{"formula": "GaCuZr", "sg": "#62", "case": "Fe_Cu, substitution level 1/8", "xc": "LDA", "remark": "doubtful: it includes the strain energy of another functional's geometry", "substitution energy [eV]": 0.3}
{"formula": "Ga2GeO5", "sg": "#58", "case": "P_O (site 2 of 4), substitution level 1/20", "xc": "r2SCAN+rVV10", "substitution energy [eV]": 5.7}
{"formula": "HfScN2", "sg": "#194", "case": "O_N, substitution level 1/16", "xc": "MACE-MPA-0 (machine-learned potential)", "substitution energy [eV]": -1.8}
{"formula": "Zn5CdS3Se3", "sg": "#8", "case": "Al_Zn (site 3 of 5), substitution level 1/15", "xc": "optPBE-vdW", "remark": "doubtful: it includes the strain energy of another functional's geometry", "substitution energy [eV]": 0.6}
{"formula": "TiHfS2Se2", "sg": "#156", "case": "Te_S (site 2 of 4), substitution level 1/12", "xc": "HSE06+D3(BJ)", "remark": "doubtful: it includes the strain energy of another functional's geometry", "substitution energy [eV]": 1.6}
{"formula": "Sc2SrO4", "sg": "#227", "case": "Cd_Sc, substitution level 1/8", "xc": "PET-OMat-S (machine-learned potential)", "substitution energy [eV]": 7.5}
{"formula": "Nb3AsSe3", "sg": "#176", "case": "Pb_As, substitution level 1/4", "xc": "SG4", "remark": "doubtful: it includes the strain energy of another functional's geometry", "substitution energy [eV]": 3.0}
{"formula": "cubic MgO2", "case": "Cd_Mg, substitution level 1/16", "xc": "AM05", "remark": "doubtful: it includes the strain energy of another functional's geometry", "substitution energy [eV]": 3.9}
{"formula": "BiIrY", "sg": "#157", "case": "Sc_Y, substitution level 1/9", "xc": "GGA-PBEsol", "substitution energy [eV]": 0.3}
{"formula": "CoAl2", "sg": "P4/mmm", "case": "Zn substituting for Al, 1 in 16", "xc": "PET-OMat-S (machine-learned potential)", "substitution energy [eV]": 0.4}
{"formula": "RuSi4P4", "sg": "#1", "case": "Te_P (site 4 of 4), substitution level 1/24", "xc": "GGA-PBEsol", "substitution energy [eV]": 2.3}
{"formula": "Al2Ru3B2", "sg": "#65", "case": "Ga_Al, substitution level 1/10", "xc": "MACE-MPA-0 (machine-learned potential)", "substitution energy [eV]": 0.8}
{"formula": "GaIn3As3Sb", "sg": "#25", "case": "Si_As (next to 2 Ga and 2 In), substitution level 1/12", "xc": "GGA-PBEsol", "remark": "doubtful", "substitution energy [eV]": 1.1}
{"formula": "Rh3MgB", "sg": "#5", "case": "Zn_Mg, substitution level 1/6", "xc": "r²SCAN", "substitution energy [eV]": 0.6}
{"formula": "Au3Cu", "sg": "Pm-3m", "case": "Re substituting for Cu, 1 in 8", "xc": "r2SCAN+D3(BJ)-ATM", "substitution energy [eV]": 3.2}
{"formula": "SrZn2P2", "sg": "P-3m1", "case": "Al substituting for Zn, 1 in 12", "xc": "r²SCAN", "substitution energy [eV]": 0.3}